DFT results

AlN (aluminum nitride) (P63mc), N recoil, wurtzite structure, bonded to 4 Al, 192-atom cell at 0 K, kicked along [-0.37 1 -0.63 0.32], 20° from pointing at a bonded neighbour, on a line that passes 0.7 Å from the Al atom 1.8 Å ahead, one trajectory after a recoil of 39.1 eV | HSE06 on r2SCAN geometries (remark: not checked against measurements) | excess energy of the relaxed damaged cell over the undamaged cell 9.16 eV
Al2O3, recoiling Al atom, corundum structure, bonded to 6 O, 190-atom cell at 0 K, kicked along [1 -0.81 -0.19 -0.49], 39° from pointing at a bonded neighbour, on a line that passes 0.7 Å from the Al atom 3.1 Å ahead | r2SCAN molecular dynamics (remark: not checked against measurements) | E_stored (relaxed defects, E_PKA = 56.3 eV) 7.36 eV | E_stored (relaxed defects, E_PKA = 61.6 eV) 7.38 eV
SiC (silicon carbide) (F-43m), C recoil, bonded to 4 Si, 184-atom cell at 0 K, kicked along [0.17 -1 0.01], 48° from pointing at a bonded neighbour, on a line that passes 0.7 Å from the C atom 4.3 Å ahead, one trajectory after a recoil of 20.6 eV | RPBE on r2SCAN geometries (remark: not checked against measurements) | excess energy of the relaxed damaged cell over the undamaged cell 10.72 eV
Si3N4, recoiling N atom, β-Si3N4 structure, off the threefold axes, bonded to 3 Si, 182-atom cell at 0 K, kicked about 3° off [0001], 34° from pointing at a bonded neighbour, on a line that passes 0.1 Å from the N atom 2.9 Å ahead, one trajectory after a recoil of 20.6 eV | HSE06 on r2SCAN geometries (remark: not checked against measurements) | excess energy of the relaxed damaged cell over the undamaged cell 6.56 eV
ordered Si0.5Ge0.5 (F-43m), Si recoil, bonded to 4 Ge, 144-atom cell at 0 K, kicked about 3° off [110], 38° from pointing at a bonded neighbour, on a line that passes 0.2 Å from the Si atom 3.9 Å ahead, one trajectory after a recoil of 20.6 eV | HSE06 on r2SCAN geometries (remark: not checked against measurements) | excess energy of the relaxed damaged cell over the undamaged cell 7.07 eV
MgO (magnesia) (Fm-3m), Mg recoil, bonded to 6 O, 184-atom cell at 0 K, kicked along [-0.1 0.11 -1], 8° from pointing at a bonded neighbour, on a line that passes 0.3 Å from the O atom 2.1 Å ahead, one trajectory after a recoil of 97.2 eV | PBEsol on r2SCAN geometries (remark: not checked against measurements) | excess energy of the relaxed damaged cell over the undamaged cell 9.31 eV
SiO2 (silicon dioxide), O recoil, α-quartz structure, bonded to 2 Si, 180-atom cell at 0 K, kicked along [0.45 0.55 -1 -0.62], 48° from pointing at a bonded neighbour, on a line that passes 0.6 Å from the O atom 4.5 Å ahead, one trajectory after a recoil of 22.6 eV | HSE06 on r2SCAN geometries (remark: not checked against measurements) | excess energy of the relaxed damaged cell over the undamaged cell 7.85 eV
Ge (Fd-3m), recoiling Ge atom, bonded to 4 Ge, 144-atom cell at 0 K, kicked along [-0.04 -0.73 1], 35° from pointing at a bonded neighbour, on a line that passes 0.6 Å from the Ge atom 4.0 Å ahead, one trajectory after a recoil of 51.4 eV | HSE06 on r2SCAN geometries (remark: not checked against measurements) | excess energy of the relaxed damaged cell over the undamaged cell 6.45 eV